Calculated properties

- ordered Sc₀.₅Al₀.₅N (space group P3m1): GW (G0W0 from PBE) computed smallest direct gap 4.513 eV
- Bi₂S₃, sheet, under an in-plane biaxial strain of -1%: hybrid DFT (HSE06) computed smallest direct gap 2.361 eV
- HgMgSeTe (space group R3m), +4.5% shear strain between [11-20] and [0001]: DFT-PBEsol computed smallest direct gap 0.217 eV
- zinc-blende GaP: PW91 computed smallest direct gap 1.845 eV; vs experiment: smallest direct gap 2.77 eV (298 K, spectroscopic ellipsometry)